* α-Al2O3 (space group R-3c), Cl on O's site next to a vacancy of O, in its lowest form at each charge: DFT-HSE06 (remark: the pair may not be bound; the supercell may bias an open shell's anisotropy; not checked against measurements) lowest principal value of the defect elastic dipole, q = +2, Fermi energy at the valence-band maximum (expansion positive) 10.6 eV, middle eigenvalue of the elastic dipole tensor, charge state +2, EF at the valence band maximum (positive for lattice expansion) 19.9 eV, highest principal component of the elastic dipole tensor, P_max (charge state +2, Fermi level at the valence band maximum, positive for expansion of the host) 33.4 eV
* magnesium- and tantalum-codoped wurtzite GaN, with 16.7% and 8.33% of cation sites occupied, respectively, zero stress, one Ga₃₆Mg₈Ta₄N₄₈ special quasirandom structure (SQS): r2SCAN+rVV10 mean in-plane Born effective charge of Ga (plane normal to c) 2.69 e, mean Z*∥(Ga), parallel to c 2.79 e, mean in-plane Born effective charge of Mg (plane normal to c) 1.86 e, mean Z*∥(Mg), parallel to c 2.07 e, mean in-plane Born effective charge of Ta (plane normal to c) 3.68 e, mean Z*∥(Ta), parallel to c 4.07 e
* the aqueous cleavage of the P-O bond of PO(OH)2-OPO(OH)2 (a cluster model of phosphosilicate glass) by HF2⁻, 3 further explicit waters, etchant at 1 mol/L, associative path: ωB97M-V/SMD//B3LYP-D4 (remark: this method missed its lab check; the change with temperature is unreliable) Gibbs free energy of activation ΔG‡ at 80 °C for the greatest climb from the reactants or any previously reached minimum 84.2 kJ/mol, lg(k/s⁻¹) per bond from Eyring theory at 80 °C and c(etchant) = 1 mol/L 0.4
* single Cu adatom supported on a MoS₂ monolayer sheet, not reacted with the substrate: HSE06+D3(BJ)//r2SCAN+rVV10 (remark: the same calculation in r2SCAN+rVV10 missed its lab check) binding energy relative to the free atom (positive = bound) 1.46 eV
* Hf₀.₅Zr₀.₅O₂ in the tetragonal P42/nmc phase with 6.25% cerium substitution on the cation sublattice, zero stress, one Hf₁₅Zr₁₅Ce₂O₆₄ special quasirandom structure (SQS): r2SCAN+rVV10 mass density 8.243 g/cc, effective infrared-active mode frequency 181 cm^-1
* CH2CHCH adsorbed on N/Ti-terminated TiN(100): rev-vdW-DF2 (remark: this method missed its lab check) formation energy w.r.t. CH₄(g) + H₂(g) 3.96 eV
* reaction Me-amd* → CH3NC(CH3)NCH2* + H* on Al-terminated RuAl(100), Me-amd: N,N'-dimethylacetamidinate: r2SCAN+rVV10//rev-vdW-DF2 (remark: the same calculation in rev-vdW-DF2 missed its lab check) reaction barrier measured from the adsorbed reactant 1.66 eV
* dimolybdenum nitride (space group I4₁/amd, tetragonal), W diffusion via vacancies, replacing molybdenum, with a molybdenum-site vacancy as its partner: PBEsol on r2SCAN geometries (remark: the same calculation in r2SCAN missed its lab check; the host's order may not be its lowest; the perfect host can distort, which makes this less sure; may not be converged with the cell's size; a lower path may be missing) diffusion activation energy at constant vacancy concentration 2.87 eV
* Cl(ads) on bare IrO₂(110), atomic adsorption, 0.83/nm² coverage: r2SCAN+rVV10 (remark: the thin slab distorts) distortion energy of the surface on adsorption 0.21 eV, interaction energy of the deformed adsorbate and surface -3.69 eV, dispersion component of the adsorption energy from the nonlocal correlation functional -0.18 eV, adsorption-induced change in zero-point energy 0.04 eV, highest harmonic ν̃ of the adsorbate 369 cm^-1
* polar Pca2₁ ZrO₂ containing Y on 6.25% of cation sites together with compensating O-site vacancies on 1.56% of O sites, (111) thin film, in-plane biaxial strain 0%, one Zr₃₀Y₂O₆₃ quasirandom supercell, homogeneous ferroelectric switching along the Pbcm path in which O²⁻ penetrates the cation planes: HSE06 on r2SCAN+rVV10 geometries (remark: not checked against measurements) ferroelectric switching barrier 164.9 meV per formula unit
* decomposition of surface-bound SiCl₃OH to surface-bound SiCl₃ and OH on silicon-terminated Mo₃Si(110): harmonic transition-state theory on RPBE//rev-vdW-DF2 (remark: the barrier may be too low, as DFT didn't follow the whole path; DFT didn't follow the whole path) 300 °C reverse rate constant per site at unit coverages, log10(k/s⁻¹) 1.8, log10 of the reactive sticking coefficient at 300 °C -13.1
* NiCl₂ (101̄4), reaction Ni(hfac)* + Cl* + Hhfac(g) → Ni(hfac)2* + HCl(g) at a top Ni atom (originally bonded to 5 Cl), A = 1.44 nm² per surface cell: HSE06-D3(BJ)//r2SCAN+rVV10 (remark: not checked against measurements; crowded by its periodic images) reaction energy of ligand uptake 0.37 eV
* SiFCH₃(a) → CH₃(a) + SiF(a) on the tungsten (110) surface: harmonic transition-state theory on rev-vdW-DF2 (remark: this method missed its lab check on barriers) log10 of the forward rate constant in s⁻¹ at 200 °C 9.2, log10 of the forward rate constant in s⁻¹ at 300 °C 9.8, log10 of the forward rate constant in s⁻¹ at 400 °C 10.2, 300 °C reverse rate constant per site at unit coverages, log10(k/s⁻¹) 2.9
* gas-phase reaction TeMe(OiPr) → TeMe + OiPr: ωB97M(2)//PBE0-D3(BJ) (remark: not checked against measurements; spin-orbit coupling is treated only roughly) ΔH_diss(298 K) of the bond 225.2 kJ/mol
* Ir(cyclo[CCHCHCHCH]) adsorbed on Al/Ir-terminated IrAl(110): rev-vdW-DF2 minimum Ir-Ir bond length between adsorbate and surface 2.45 Å, minimum bond length from adsorbed-species iridium to surface aluminum 2.56 Å, minimum bond length from adsorbed-species carbon to surface iridium 2.06 Å, max. Ir-C bond length (adsorbate) 2.26 Å, length of the longest C-C bond within the adsorbed species 1.47 Å
* protolysis transition state (MoF₆ + (CH₃)₂NNH₂ → Mo(CH₃N(CH₃)NH)F₅ + HF, gas phase), singlet pathway: ωB97X-D3(BJ) bond-breaking Mo···F distance 2.22 Å, breaking-bond Mo-F MBO 0.51, bond-breaking H···N distance 1.20 Å, breaking-bond H-N MBO 0.51, d(Mo–N) of the forming bond 2.12 Å, MBO of the forming Mo–N bond 1.21
* gas-phase dissociation ZnMe2(PH3)⁺ → ZnMe(PH3)⁺ + CH3: ωB97M-V//ωB97X-D3(BJ) (remark: not checked against measurements) 0 K dissociation energy 0.43 eV
* Cl/Al(110) with 8.9 Cl atoms nm⁻² adsorbed on the originally clean surface, A = 0.90 nm² per surface cell: r2SCAN+rVV10 (remark: a rebuilt layer, which a real surface needn't reach) average Bader charge before modification on lifted surface Al bonded to 3 added Cl -0.07 e
* Th3P4-type La₃Te₄, geometry optimized at the r²SCAN level: LAK + Boltzmann transport with a constant mean free path (remark: the same calculation in r2SCAN missed its lab check; without dispersion, so weakly bound layers or chains may lie too far apart) apparent charge-carrier density from the modulus of the mean Hall constant at 295 K 0.461 ×10²² cm⁻³, 295 K Hall mobility per nm of MFP 4.64 cm² V⁻¹ s⁻¹
* bare Si(100), with buckled dimers (p(2×2)), O atom (bonded to C and Ti; one of 2 alike) of intact adsorbed Ti(OMe)4, coverage 0.85 per nm²: PBEsol ΔSCF on r2SCAN+rVV10 geometries (remark: not checked against measurements; less sure, as electrons probably drifted into a level that the hole pulls down) core-level O 1s binding-energy shift (relative to O bonded to C and Ti in gaseous Ti(OMe)4) -0.17 eV
* the aqueous cleavage of the Si-N bond of Si(NHSiH3)2(OH)-NHSiH3 (a cluster model of silicon nitride) by HF with H3O⁺, 3 further explicit waters, etchant at 1 mol/L, its parts already together, associative path: LC-ωPBE-D3(BJ)/SMD//B3LYP-D4 (remark: this method missed its lab check; the change with temperature is unreliable; ωB97M-V's Si-N barriers are far below those from measured etch rates) log10 of the reaction rate per bond in 1/s from the Eyring equation at 80 °C with the preassociated etchant complex at 1 M 6.4
* β-Si3N4(0001) with 6.0 Si-H and 6.0 NH per nm², etch step (*N)2(*NH)SiH + HF(g) + H2O(g) → (*N)2(*NH)SiF + H2(g) + H2O(g) (HF replacing H, with H2O as the proton's relay), A = 1.50 nm² per surface cell: RPBE//r2SCAN+rVV10 (remark: not checked against measurements) joint adsorption energy of both molecules prior to reaction, with negative values for bound states -0.32 eV, ΔE_rxn (separated reactants → separated products) -1.31 eV, reaction energy from the separated reactants to the adsorbed products, before desorption -1.32 eV, total desorption energy of both gaseous products 0.00 eV
* F/Cu(110) with 16.7 F atoms nm⁻² adsorbed on the originally clean surface, reaction HF(g) → F(surface) + 1/2 H2(g), A = 0.72 nm² per surface cell: rev-vdW-DF2//r2SCAN+rVV10 (remark: r2SCAN+rVV10 missed its lab check; a rebuilt layer, which a real surface needn't reach) cumulative average reaction energy up to this coverage, starting from zero 0.07 eV
* SiFBr⁺ + H + 2e⁻ channel in electron ionization of gaseous SiHFBr: r2SCAN-D4//ωB97X-D3(BJ) (remark: not checked against measurements) thermodynamic threshold (T = 0 K) 11.70 eV
* OH-terminated amorphous SiO₂ (4.1 OH nm⁻²), reaction [C4H9O3P]H* + Hf(OtBu)4 → [C4H9O3P]Hf(OtBu)3* + tBuOH (Hf(OtBu)4 = tetrakis(tert-butoxo)hafnium) at a full inhibitor layer of butylphosphonic acid (bound by BuPO3H2 + OH* → PC4H10O3* + H2O; 3.4 per nm²), less one molecule per cell,, 1.45 nm² periodic slab, gas held at 10 Pa: transition-state theory on HSE06-D3(BJ)//r2SCAN+rVV10 (remark: not checked against measurements; a chelated product may be lower; an upper limit; one patch of a glass that a learned potential made; the slab has a lower form; with estimated vibrations) log₁₀ of the net reaction rate per surface site (s⁻¹) at 150 °C, side reactions ignored 4.1, log₁₀ of the net reaction rate per surface site (s⁻¹) at 250 °C, side reactions ignored 4.0, log₁₀ of the net reaction rate per surface site (s⁻¹) at 350 °C, side reactions ignored 4.0
* Ge₇Ir₃ (space group Im3̄m, cubic), geometry optimized at the r²SCAN level: DFT-HSE06 (remark: its Fermi surface is small, so slight doping could change this greatly) vF (Fermi-surface average) 4.13 ×10⁵ m/s
* gas-phase ligand exchange Ir(acac)(CO)2 + AlCl3 → IrCl(CO)2 + Al(acac)Cl2, acac: acetylacetonate: ωB97X-D3(BJ) Ir–Cl internuclear separation for the new bond in the first-listed product 2.23 Å, Ir-Cl Mayer BO (bond formed, product 1) 0.98, Hirshfeld charge of Ir in the first product 0.11 e, interatomic distance R(Al-O) of the newly created bond in the second product 1.80 Å, Mayer's bond order for the new aluminum-oxygen bond in the second-listed product 1.56, Hirshfeld charge on Al in the second product 0.47 e
* amorphous In-Zn oxide (In:Zn = 1:1), In atom (bonded to 6 O; 2.55 Å from the defect) at an O vacancy holding one H (charge -1; as H on metal; the missing O was bonded to 4 In; nearest metals In at 1.9 Å, In at 2.1 Å, In at 2.3 Å, In at 2.6 Å and Zn at 3.1 Å): LAK on r2SCAN geometries (remark: such values missed their lab check, which had only other elements; a learned potential made the glass; it may ionize in a larger cell; metals trap two of the electrons, and in HSE06 such forms are almost never as stable as charge +1; the sign means little, as η is near 1) ¹¹⁵In nuclear quadrupole coupling constant (C_Q) -276 MHz
* the aqueous equilibrium C6H6NO2⁺ ⇌ C6H5NO2 + H⁺, ligand, in any protonation state: picolinate: PBE0-D3(BJ)/SMD//B3LYP-D4 with no outer waters and a literature proton hydration energy (remark: the same calculation in ωB97M-V/SMD missed its lab check; the method's mean absolute error on like measurements is 3.8 log units) pKa value at 25 °C 0.4
* surface reaction SiH₂I* → SiHI* + H* on the Si-terminated PtSi(011) surface (axes b < a < c): rev-vdW-DF2 (remark: not checked against measurements) reaction energy with each species adsorbed separately -0.32 eV
* the reaction CCN* → C2* + N* on Si-terminated C54-TiSi2(111): harmonic transition-state theory on RPBE//rev-vdW-DF2 (remark: the surface itself rearranges; a much lower path may exist) log10 of the forward rate constant in s⁻¹ at 200 °C -0.7, log10 of the forward rate constant in s⁻¹ at 300 °C 1.8, log10 of the forward rate constant in s⁻¹ at 400 °C 3.5, 300 °C reverse rate constant per site at unit coverages, log10(k/s⁻¹) -0.2
* the gas-phase dissociative electron attachment e⁻ + CFClBr2 → CFBr2⁻ + Cl: CCSD(T)//ωB97X-D3(BJ) (remark: not checked against measurements) thermodynamic threshold (T = 0 K) 0.79 eV